Calculated properties

Q: What does GGA-PBEsol give for a neutral sodium vacancy defect in kosmochlor (NaCrSi₂O₆) (40-atom cell)?
A: The calculated largest spacing between adjacent energy levels near the Fermi level is 1.579 eV and the calculated occupied-unoccupied gap is 0.000 eV.

Q: What does HSE give for KLuO₂ in R-3m, no. 166?
A: The calculated largest spacing between adjacent energy levels near the Fermi level is 5.473 eV and the calculated occupied-unoccupied gap is 5.473 eV.

Q: What does HSE give for 15R-SiC?
A: The calculated largest spacing between adjacent energy levels near the Fermi level is 2.861 eV and the calculated occupied-unoccupied gap is 2.861 eV.
Experimentally, it has a band gap of 3.0 eV (15R, indirect).

Q: What does r²SCAN give for neutral gallium on the arsenic site (next to 2 Al and 2 Ga) in GaAl₅P₄As₂ in Cm, no. 8 (36-atom cell) (remark: doubtful: the moment doesn't fit the electron count, so bands are partly filled on this k-mesh)?
A: The calculated largest spacing between adjacent energy levels near the Fermi level is 0.820 eV and the calculated occupied-unoccupied gap is 0.000 eV.